At the r2SCAN meta-GGA level, V2Ru3Pt3 (space group Pmmm) shows a C11 of 477 GPa, a C12 of 186 GPa, a C13 of 228 GPa, a C22 of 482 GPa, a C23 of 209 GPa and a C33 of 461 GPa.